Calculated properties

When the aqueous cleavage of the Si-O bond of Si(CH3)2-O in the ring Si(CH3)2O(SiH2O)3 (a cluster model of a low-k organosilicate) by OH⁻ (3 further explicit waters, etchant at 1 mol/L, associative path) is calculated with PBE0-D3(BJ)/SMD//B3LYP-D4 (remark: this method missed its lab check), the free energy of the pre-reaction complex with respect to the isolated reactants at 25 °C is 39.3 kJ mol⁻¹, the first transition-state free energy referenced to the reactants at infinite separation (silicon–oxygen bond formation, 25 °C) is 73.7 kJ mol⁻¹, the free energy of the adduct intermediate relative to the isolated reactants at 25 °C is 54.6 kJ mol⁻¹, the Gibbs free energy of TS2 (Si–O bond cleavage) relative to the separated reactants at 25 °C is 63.1 kJ mol⁻¹ and the Gibbs free energy of the product complex relative to the separated reactants at 25 °C is -6.6 kJ mol⁻¹.
When the aqueous SiF3-NHBH2 + OH⁻ reaction (Si–N cleavage, SiBN cluster model) (3 further explicit waters, etchant at 1 mol/L, associative path) is calculated with PBE0-D3(BJ)/SMD//B3LYP-D4 (remark: this method missed its lab check), the free energy of the pre-reaction complex with respect to the isolated reactants at 25 °C is 25.4 kJ mol⁻¹, the Gibbs energy of activation for TS1 measured from the separated reactants (Si-O formation and H transfer, 25 °C) is 38.3 kJ mol⁻¹, the free energy of the adduct intermediate relative to the isolated reactants at 25 °C is -68.0 kJ mol⁻¹, the ΔG(TS2, Si–N cleavage + 2 H transfers) vs. separated reactants at 25 °C is 20.9 kJ mol⁻¹ and the Gibbs free energy of the product complex relative to the separated reactants at 25 °C is -110.9 kJ mol⁻¹.